{"compound": "trigonal CdLuAsSe(01-11) surface", "space_group": "P3m1, no. 156", "method": "r2SCAN+rVV10", "remark": "may be polar", "specific surface energy [J/m2]": 0.73}
{"compound": "rhombohedral Na4Ga3Ge3O13H", "space_group": "R3c, no. 161", "system": "gap: HSE06, wavelength: 589, thickness: 500", "method": "r2SCAN", "calculated Kane energy E_P of the lowest direct interband transition [eV]": 0.59}
{"compound": "orthorhombic Zr31BiO64", "space_group": "Amm2, no. 38", "method": "HSE06", "calculated energy gap [eV]": 1.95}
{"compound": "orthorhombic TiInScO5(100) surface", "space_group": "Pnma, no. 62", "method": "r2SCAN", "specific surface energy [J/m2]": 0.95}
{"compound": "Zn4PtO6", "space_group": "Immm", "system": "(110) surface", "method": "r2SCAN", "specific surface energy [J/m2]": 1.00}
{"compound": "cubic Laves phase Co2Nb", "system": "interstitial oxygen", "method": "r2SCAN", "change in the cell's net magnetic moment due to a single oxygen interstitial [μB]": 0.16}
{"compound": "Fe2Cr3O12", "space_group": "Pbcn", "method": "r2SCAN+U+rVV10", "D_calc [g cm⁻³]": 3.16}
{"compound": "monoclinic HgNa2Se2", "space_group": "C2/m, no. 12", "method": "r2SCAN+rVV10", "G [GPa]": 9, "Young modulus [GPa]": 23}
{"compound": "Tm(HCO2)3", "space_group": "R3m", "method": "r2SCAN+rVV10", "V/N [Å^3/atom]": 9.0}
{"compound": "SnGeSeS", "space_group": "Pmc21", "method": "optB86b-vdW", "formation enthalpy [eV/atom]": -0.37}
{"compound": "monoclinic Nb3Se8Br4", "space_group": "C2/m, no. 12", "method": "r2SCAN+rVV10", "magnetic moment [μB/atom]": 0.00}
{"compound": "tetragonal Hf5Sb3", "space_group": "I4/mcm, no. 140", "method": "r2SCAN", "V/N [Å^3/atom]": 21.7}